Computed values

According to r²SCAN+rVV10, BaSnSb2S6 in C2/c has a density ρ of 4.25 g/cm³, a formation energy with respect to competing phases of 43 meV atom⁻¹ and a crystal binding energy relative to isolated atoms of 3.80 eV per atom.